tantalum mononitride (space group P-6m2), WC prototype, tensile loading in the [0001] direction at a fixed negative pressure of magnitude 2 GPa, other stresses relaxed, stress and strain referenced to the hydrostatic state; DFT-r2SCAN (remark: past the first instability in r2SCAN); interatomic distance of the most elongated Ta-N neighbor pair at 17.5% strain in tension 2.382 angstrom; interatomic distance of the most elongated Ta-N neighbor pair at 20% strain in tension 2.407 angstrom; interatomic distance of the most elongated Ta-N neighbor pair at 22.5% strain in tension 2.433 angstrom; interatomic distance of the most elongated Ta-N neighbor pair at 25% strain in tension 2.459 angstrom; interatomic distance of the most elongated Ta-N neighbor pair at 27.5% strain in tension 2.486 angstrom; interatomic distance of the most elongated Ta-N neighbor pair at 30% strain in tension 2.514 angstrom